B6P (R-3m, #166), (20-25) face by r²SCAN+rVV10 => specific surface energy 3.54 J m⁻²
La2S3 (Pnma, #62), (101) face by DFT (r2SCAN) => specific surface energy 0.66 J m⁻²
LiCa7(O2)8 (P1, #1), (011) face by DFT (r2SCAN) (remark: may be polar) => specific surface energy 0.68 J m⁻²
CuCd2InS4 (Cm, #8), (11-1) face by DFT (r2SCAN) => specific surface energy 0.42 J m⁻²
WPd3 (I4/mmm, #139), (112) face by DFT (r2SCAN) => specific surface energy 2.03 J m⁻²
ordered Hg0.5Cd0.5S (I-42d, #122), (100) face by r²SCAN+rVV10 => specific surface energy 0.51 J m⁻²
NbCoRu (Imma, #74), (112) face by DFT (r2SCAN) => specific surface energy 2.56 J m⁻²
CaMg8Be7Te16 (I-4, #82), (101) face by DFT (r2SCAN) => specific surface energy 0.52 J m⁻²
ordered Mg0.875Zn0.125Sc2O4 (P-43m, #215), (100) face by DFT (r2SCAN) => specific surface energy 1.36 J m⁻²
Fe5Ga2Si (I4/mmm, #139), (114) face by DFT (r2SCAN) => specific surface energy 1.51 J m⁻²
B2 ZrRu, (100) face by DFT (r2SCAN) => specific surface energy 2.42 J m⁻²
Cu16Cd7MnSi8S32 (Cm, #8), (010) face by DFT (r2SCAN) => specific surface energy 0.63 J m⁻²
A15 Mo3Al (Pm-3n, #223), (210) face by DFT (r2SCAN) => specific surface energy 3.03 J m⁻²
YSnGe (Cmcm, #63), (151) face by DFT (r2SCAN) => specific surface energy 0.89 J m⁻²
IrBi2 (P2_1/c, #14), (010) face by r²SCAN+rVV10 => specific surface energy 1.09 J m⁻²
LiGeSbTe3 (P3m1, #156), (11-20) face by r²SCAN+rVV10 => specific surface energy 0.47 J m⁻²